Formula & Symmetry & Case & Theory & Remark & Result \\
\hline
Sc$_2$AsSb & Imma, no. 74 & - & MACE-MPA-0 (machine-learned potential) & - & speed of sound (shear waves, polycrystal) 2.959 km/s; elastic Debye temperature θ$_D$ 342.9 K \\
Mg$_3$WN$_4$ & C2/m, no. 12 & -0.5% biaxial strain parallel to (001) & r2SCAN & - & hole effective mass m$_h$* harmonically averaged over directions 0.775 m_0; strain energy 0.328 meV atom⁻¹; mean in-plane stress σ$_∥$ (positive = tensile) -0.720 GPa \\
AgCl$_3$ & R$\bar{3}$m, no. 166 & - & GFN1-xTB (tight binding) & - & c$_{33}$ 128.4 GPa; c$_{44}$ 1.41 GPa; Poisson's ratio from the Hill-averaged bulk and shear moduli 0.442 \\
Rh$_3$Ni$_5$ & Cmmm, no. 65 & - & TM & doubtful: it includes the strain energy of another functional's geometry & E$_{form}$ 0.06 eV atom⁻¹ \\
Cd6S2SeTe3 & P3m1 & -2.4% biaxial strain in the (10-10) plane & mBJ & - & calculated bandgap 1.17 eV \\
TiPt$_7$ & I4/mmm, no. 139 & - & PET-OMat-S (machine-learned potential) & - & E$_{form}$ -0.47 eV atom⁻¹ \\
RuAg$_2$Cu$_3$ & P3m1, no. 156 & +1.2% biaxial strain parallel to (0001) & PBEsol & - & mean density of states in a window of roughly ±0.2 eV centred on E$_F$ 0.641 states/eV per atom; electron spin polarization in an energy window around E$_F$ 1.62 %; mean in-plane stress σ$_∥$ (positive = tensile) 3.750 GPa \\
SnTiH$_6$ & Fm$\bar{3}$m, no. 225 & - & SevenNet-0 (machine-learned potential) & - & E$_{form}$ 0.25 eV atom⁻¹ \\